Within optB88-vdW//rev-vdW-DF2, cyclo[CCHCHCHCHCH] adsorbed on Ru/Si-terminated CsCl-type RuSi(110) precovered with 12.3 Si per nm² (in-plane cell area 0.97 nm²) (remark: the same calculation in rev-vdW-DF2 missed its lab check on clean surfaces; the surface itself rearranges) is found to have a formation energy referenced to gas-phase CH$_{4}$ and H$_{2}$ of 6.06 eV and a change in adsorption energy relative to the clean surface (positive = weaker binding) of -0.10 eV.
Within HISS, interstitial O atom in the vicinity of the a-HfO$_{2}$/a-InGa$_{3}$Zn$_{2}$O$_{8}$ interface (0.1 Å into the amorphous HfO2 from interface 2, bonded to 1 Hf + 2 O at charge +2, bonded to 2 Hf + 1 In at charge -2, Fermi level at the VBM of amorphous InGa3Zn2O8, against O2 molecules) (remark: one site in one model; not converged with the cell's size; not checked against measurements) is found to have an E$_{f}$ (q = -2) of 5.31 eV.
atomic H adsorbed on Al-terminated θ-CuAl2(001) precovered with 2.2 dmap per nm² (1.83 nm² cell, dmap: 1-dimethylamino-2-propoxide) was studied in optB88-vdW//rev-vdW-DF2 (remark: the same calculation in rev-vdW-DF2 missed its lab check on clean surfaces; the surface itself rearranges), where its formation energy E$_{f}$ with respect to gaseous H$_{2}$ equals -0.37 eV.
Within HISS, silicon substituting for aluminum near the interface of amorphous Al$_{2}$O$_{3}$ on amorphous InGaZnO$_{4}$ (0.5 Å into the amorphous Al2O3 from interface 2, at a site bonded to 4 O, Fermi level at the VBM of amorphous InGaZnO4, against Si and fcc Al) (remark: one site in one model; a hybrid's energy for a metal is a doubtful reference; not checked against measurements) is found to have an E$_{f}$ (q = +1) of -2.70 eV.
the SiCl$_{3}$ adsorbate on the Si termination of NiSi$_{2}$(111) with an existing CH$_{3}$ adlayer (3.5 CH$_{3}$ nm⁻²) (in-plane cell area 1.15 nm²) was studied in rev-vdW-DF2 (remark: this method missed its lab check on clean surfaces), where its energy of formation from HCl(g), SiH$_{4}$(g) and H$_{2}$(g) equals -3.19 eV and its change in adsorption energy relative to the clean surface (positive = weaker binding) equals 0.14 eV.
Within rev-vdW-DF2, CCHCC(O)CH2CH2CC* on Ir(100) (remark: this method missed its lab check) is found to have an energy of formation from CH$_{4}$(g), H$_{2}$O(g) and H$_{2}$(g) of 7.41 eV.
Within RPBE//rev-vdW-DF2, Al(N(CH$_{3}$)$_{2}$)2Cp on the Al-terminated Ni$_{2}$Al$_{3}$(10$\bar{1}$1) surface (remark: the same calculation in rev-vdW-DF2 missed its lab check; an adsorbate's ring lies on the surface, and has nearly left its metal) is found to have a formation energy relative to gas-phase Al(N(CH$_{3}$)$_{2}$)2Cp of -1.29 eV and an energy of formation from Al(s), CH$_{4}$(g), NH$_{3}$(g) and H$_{2}$(g) of 9.67 eV.
cyclo-[CH(Si)CHCHCHCH] on Si-terminated Mo$_{5}$Si$_{3}$(110) was studied in RPBE//rev-vdW-DF2 (remark: the same calculation in rev-vdW-DF2 missed its lab check; some starts fell apart, so it may be short-lived), where its energy of formation from SiH$_{4}$(g), CH$_{4}$(g) and H$_{2}$(g) equals 6.35 eV.
surface-bound CH$_{3}$CH(CH$_{2}$)CH$_{3}$ on aluminum-terminated NiAl(100) was studied in r2SCAN+rVV10//rev-vdW-DF2 (remark: the same calculation in rev-vdW-DF2 missed its lab check), where its formation energy referenced to gas-phase CH$_{4}$ and H$_{2}$ equals 1.72 eV.
Within HSE06, an O vacancy near the interface of Hf$_{0.5}$Zr$_{0.5}$O$_{2}$ on SiO$_{2}$ on Si(001) (1.6 Å into the amorphous SiO2 from interface 2, the first interface of SiO2 with Hf0.5Zr0.5O2, at a site bonded to 2 Si, Fermi level at the VBM of Si, against O2 molecules) (remark: one site in one model; not checked against measurements) is found to have an E$_{f}$ (q = 0) of 5.07 eV.
atomic H adsorbed on Si-terminated PtSi(011) (axes b < a < c) precovered with 3.8 CH2CHCH2 per nm² (1.58 nm² cell) was studied in rev-vdW-DF2 (remark: this method missed its lab check on clean surfaces), where its formation energy E$_{f}$ with respect to gaseous H$_{2}$ equals -0.25 eV and its change in adsorption energy relative to the clean surface (positive = weaker binding) equals 0.39 eV.
Within HSE06, the oxygen vacancy near the interface between amorphous Al$_{2}$O$_{3}$ and ZnO(11$\bar{2}$0) (3-coordinate site (bonded to Al) in a-Al$_{2}$O$_{3}$, 5.3 Å away from interface 1, electron chemical potential at the ZnO VBM, O$_{2}$ molecules as reservoir) (remark: one site in one model; not checked against measurements) is found to have an E$_{f}$ (q = 0) of 6.14 eV.
cyclo[CH$_{2}$CHCHCHCHCH] adsorbed on Si/Ti-terminated C54-TiSi$_{2}$(131) (axes a < b < c) was studied in RPBE//rev-vdW-DF2 (remark: the same calculation in rev-vdW-DF2 missed its lab check), where its formation energy referenced to gas-phase CH$_{4}$ and H$_{2}$ equals 7.25 eV.
Within RPBE//rev-vdW-DF2, SiH$_{2}$CH$_{3}$ on Si-terminated MnP-type RhSi(011) (cell axes b < a < c) pre-covered with 20.2 Rh/nm² (in-plane cell area 1.58 nm²) (remark: the same calculation in rev-vdW-DF2 missed its lab check on clean surfaces) is found to have an energy of formation from CH$_{4}$(g), SiH$_{4}$(g) and H$_{2}$(g) of -1.74 eV and a change in adsorption energy relative to the clean surface (positive = weaker binding) of -1.50 eV.
Within HSE06, an O vacancy near the interface of orthorhombic HfO2(100) on amorphous SiO2 (1.9 Å into the amorphous SiO2 from interface 1, at a site bonded to 2 Si, Fermi level at the VBM of orthorhombic HfO2, against O2 molecules) (remark: one site in one model; the defect moves or rebonds away from this site; not converged with the cell's size; not checked against measurements) is found to have an E$_{f}$ (q = +2) of 0.19 eV.
nitrogen substituting for oxygen near the interface of amorphous Al$_{2}$O$_{3}$ on amorphous In$_{3}$GaZn$_{2}$O$_{8}$ (6.9 Å into the amorphous In3GaZn2O8 from interface 1, at a site bonded to 1 Ga + 1 In + 2 Zn, Fermi level at the VBM of amorphous In3GaZn2O8, against N2 molecules and O2 molecules) was studied in HISS (remark: one site in one model; includes a wider rearrangement of the stack; not converged with the cell's size; not checked against measurements), where its E$_{f}$ (q = +5) equals -6.67 eV, its E$_{f}$ (q = +3) equals -2.60 eV, its E$_{f}$ (q = +2) equals -0.31 eV and its E$_{f}$ (q = +1) equals 2.31 eV.
Within RPBE//rev-vdW-DF2, the CHCHC(C)CHCH adsorbate on the Si termination of HfSi(210) (axis convention b < c < a) (remark: the same calculation in rev-vdW-DF2 missed its lab check) is found to have a formation energy referenced to gas-phase CH$_{4}$ and H$_{2}$ of 9.13 eV.
an O interstitial near the Al$_{2}$O$_{3}$/GaN(0001) interface (0.0 Å into the GaN from interface 2, the N face, (000-1), of GaN against Al2O3, bonded to 3 Ga at charge +2, bonded to 3 Al at charge -2, Fermi level at the VBM of GaN, against O2 molecules) was studied in HSE06 (remark: one site in one model; not converged with the cell's size; not checked against measurements), where its E$_{f}$ (q = -1) equals 3.17 eV.
a single Si vacancy in the near-interface region of Si$_{4}$O$_{5}$N$_{2}$ on (001)-oriented Si (1.0 Å into the Si from interface 1, at a site bonded to 1 O + 3 Si, Fermi level at the VBM of Si, against Si) was studied in HISS (remark: one site in one model; its rebonding leaves an atom further out short of a bond; not checked against measurements), where its E$_{f}$ (q = +2) equals 3.01 eV.
Within HISS, interstitial H near the orthorhombic HfO$_{2}$(100)/amorphous Al$_{2}$O$_{3}$ interface (3.5 Å into the amorphous Al2O3 from interface 1, bonded to 1 O at charge +1, bonded to 2 Al at charge -1, Fermi level at the VBM of orthorhombic HfO2, against H2 molecules) (remark: one site in one model; not checked against measurements) is found to have an E$_{f}$ (q = 0) of 2.62 eV and an E$_{f}$ (q = -1) of 5.67 eV.
H_i at the SiO$_{2}$/GaN interface for both polarities of GaN (1.2 Å into the GaN from interface 1, the Ga face, (0001), of GaN against SiO2, bonded to 1 N at charge +1, bonded to 1 Ga at charge -1, Fermi level at the VBM of GaN, against H2 molecules) was studied in r2SCAN (remark: one site in one model; its depth differs with its charge; not checked against measurements), where its E$_{f}$ (q = -1) equals 1.82 eV.
atomic Al adsorbed on Al-terminated RuAl(100) precovered with 14.9 Al per nm² (1.07 nm² cell) was studied in r2SCAN+rVV10//rev-vdW-DF2 (remark: the same calculation in rev-vdW-DF2 missed its lab check on clean surfaces; the layer is metastable), where its formation energy referenced to solid Al equals -0.14 eV and its change in adsorption energy relative to the clean surface (positive = weaker binding) equals -1.19 eV.
Within RPBE//rev-vdW-DF2, OH adsorbed on the Mo(321) surface precovered with 3.0 × 10^14 (CH$_{3}$)$_{3}$CN/cm² (in-plane cell area 1.67 nm²) (remark: the same calculation in rev-vdW-DF2 missed its lab check on clean surfaces; the layer has a lower arrangement that the search missed; the search may have missed a lower arrangement of the layer) is found to have a formation energy referenced to gas-phase H$_{2}$O and H$_{2}$ of -1.12 eV.
a P vacancy near the interface between Al$_{2}$O$_{3}$ and In-terminated InP(001) (2.0 Å into the InP from interface 1, the upper cation-terminated (001) face of InP against Al2O3, at a site bonded to 4 In, Fermi level at the VBM of InP, against black P) was studied in r2SCAN (remark: one site in one model; includes a wider rearrangement of the stack; not checked against measurements), where its E$_{f}$ (q = +1) equals 1.02 eV.